{"formula": "gas-phase dissociative ionization e⁻ + Zr(NMe2)(OH) → Zr(OH) + NMe2⁺ + 2 e⁻", "xc": "PBE0-D3(BJ)//ωB97X-D3(BJ)", "remark": "not checked against measurements; a ground state's spin is unsure; the ion is taken intact, though it has a lower isomer", "E_th (thermochemical, 0 K) [eV]": 12.49}
{"formula": "hydroxylated (-111) face of monoclinic-phase HfO₂ bearing 2.3 terminal and 2.3 bridging OH groups per square nanometer", "case": "surface Hf atom (bonded to 7 O, and to F of the adsorbate; 1.9 Å below the adsorbate-free surface's top heavy atom) beside intact adsorbed MoF6, coverage 0.76 per nm²", "xc": "PBEsol ΔSCF on r2SCAN+rVV10 geometries", "remark": "its lab check passed, but had no case like this; partly dissociated, with a bond stretched by over 18%; its calibration, in a metal, may not carry over; less sure for a transition metal in a compound", "Hf 4f7/2 BE (vs. E_vac of the adsorbate-free surface, one-point calibration to experiment) [eV]": 21.35}
{"formula": "dinickel silicide", "sg": "No. 62", "case": "V_Si–F complex, F next to 10 Ni, including the vacancy's formation, F taken from HF with release of H2, removed Si referred to the pure element", "xc": "DFT (r2SCAN)", "remark": "not checked against measurements", "heat of solution without zero-point correction [eV]": 3.87, "ZPE-corrected solution energy [eV]": 3.78}
{"formula": "platinum", "sg": "No. 225", "case": "free-standing [110] nanowire (d = 0.46 nm), 3 atoms per repeat", "xc": "DFT (PBEsol)", "remark": "this method missed its lab check on elements' work functions", "work function [eV]": 5.36}
{"formula": "borosilicate glass (BSG) with 4 B atoms per 15 Si atoms (Si₃₀B₈O₇₂ cell)", "case": "one H2 molecule, at one cell's lowest site, centred 3.18 Å from the nearest atom of the undisturbed glass, closest contact H to O 2.86 Å", "xc": "rev-vdW-DF2 on r2SCAN+rVV10 geometries", "remark": "not checked against measurements; the glass is a bond-switching model", "energy of solution from the gas phase (negative if energetically favourable) [eV]": -0.16}
{"formula": "amorphous indium gallium zinc oxide with an atomic ratio of In:Ga:Zn = 4:1:1", "case": "O atom (bonded to 2 In and 2 Zn at 1.94 to 2.19 Å), defect-free, quenched sample 2", "xc": "HSE06 on r2SCAN geometries", "remark": "such values missed their lab check; a learned potential made the glass", "C_Q(¹⁷O) [MHz]": -3.40}
{"formula": "β-Ga2O3", "sg": "C2/m", "case": "Pd migration by the interstitial mechanism, path: the lowest for long-range travel along one line, charge +2", "xc": "DFT (PBEsol)", "remark": "a rival form or path lies close; not checked against measurements", "lowest principal value of the elastic dipole difference, saddle point minus orientation-averaged ground state (positive = expansive) [eV]": -4.6, "middle principal value of the elastic dipole difference between the transition state and the orientational average of the ground state, positive for expansion [eV]": 2.2, "largest eigenvalue of ΔP_ij = P_ij(saddle) − ⟨P_ij(ground state)⟩ averaged over orientations (positive for lattice expansion) [eV]": 10.0}
{"formula": "surface-hydroxylated α-Al₂O₃(0001) with bridge-bonded OH at an areal density of 15.3 nm⁻²", "case": "band of the O-H stretch of weakly hydrogen-bonded OH bonded to two Al (the higher in wavenumber of 2 such; 2 modes per cell) at the reacting site after the step O-H* + MoOCl4 → O-MoOCl3* + HCl, 1.4 nm² cell", "xc": "r2SCAN+rVV10", "remark": "the product may have lower forms", "mean length of the bonds involved in the stretch [angstrom]": 0.965, "bond-projected interatomic force constant in Cartesian coordinates [eV/Å²]": 47.0, "H···Cl hydrogen bond distance [angstrom]": 2.29}
{"formula": "acid dissociation equilibrium [Ga(NH₃)(H₂O)₅]³⁺ ⇌ [Ga(NH₃)(OH)(H₂O)₄]²⁺ + H⁺ in water", "xc": "PBE0-D3(BJ)/SMD//B3LYP-D4 with no outer waters and a literature proton hydration energy", "remark": "the same calculation in ωB97M-V/SMD missed its lab check; the method's mean absolute error on like measurements is 4.1 log units", "acid ionization constant (pK_a) at 25 °C": -1.9}
{"formula": "antiferrodistortive strontium titanate", "case": "Cu_Ti, charge -1, spin 1, about C1 symmetry, nucleus: O with 2 Ti at 1.97 Å and 2 Sr at 2.67 to 2.73 Å, 5.84 Å from the atom with the most spin", "xc": "PBEsol on HSE06 geometries", "remark": "some of the distortion may be the host's own", "¹⁷O Fermi contact term [MHz]": -2.76, "¹⁷O anisotropic hfi parameter (A∥ − a)/2 [MHz]": -1.10, "nuclear quadrupole coupling constant of ¹⁷O [MHz]": -0.94, "N↑ − N↓ in the atom's Voronoi cell [electrons]": 0.013}
{"formula": "pristine Ru(0001)", "case": "ordered monolayer of the sulfonic acid C18H38O3S (R-SO3H → RSO3* + ½ H2, R = octadecyl), 3.17 molecules per nm², 1 per cell", "xc": "BEEF-vdW on rev-vdW-DF2 geometries", "remark": "not checked against measurements", "reaction energy per molecule relative to the uncoated surface and gas-phase molecules (negative = favorable) [eV]": -2.34, "φ (uncoated substrate) [eV]": 5.23}
{"formula": "a 6-atom Ir cluster on Ir(111)", "case": "lowest flat-lying form", "xc": "r2SCAN+rVV10", "minimum Ir-Ir interatomic distance in the cluster [angstrom]": 2.56, "minimum distance to surface Ir atoms [angstrom]": 2.55, "net Bader charge of the cluster [e]": -0.23, "Hirshfeld-partitioned net spin moment on the supported cluster [μ_B]": 3.6, "cluster–support adhesion energy, E_adh (gas-phase cluster fixed in the adsorbed geometry as reference, positive for binding) [eV]": 17.95}
{"formula": "S_Al at the Σ3 (111)[1-10] STGB in CsCl-type RuAl", "case": "one solute atom per 0.62 nm²", "xc": "RPBE", "remark": "not checked against measurements", "segregation energy at the most stable site, relative to a substitutional site in bulk RuAl (negative = favorable segregation) [eV]": -0.50}
{"formula": "gaseous ZnEtCl", "case": "name: chloro(ethyl)zinc", "xc": "r2SCAN-D4//ωB97X-D3(BJ)", "remark": "not checked against measurements", "adiabatic ionization energy [eV]": 9.35, "electron affinity (adiabatic) [eV]": 0.29, "vertical photodetachment energy of the anion [eV]": 1.31}
{"formula": "pyrite-type nickel diphosphide", "xc": "rev-vdW-DF2", "remark": "not checked against measurements", "enthalpy of formation at 298 K from solid Ni and black phosphorus (harmonic approximation) [eV per atom]": -0.425}
{"formula": "0°-twist heterobilayer with PtS₂ above GaS shifted laterally from AbbA BcA to AbbA CaB stacking", "case": "sites lettered from the bottom, anions in capitals, strained to a common lattice", "xc": "optB86b-vdW", "remark": "not checked against measurements", "cell parameter a [angstrom]": 3.567, "change in the electrostatic potential step (top vacuum minus bottom vacuum) [mV]": 123.1, "switchable 2D sheet polarization (half the size of the change in dipole per area normal to the plane) [pC/m]": 0.545}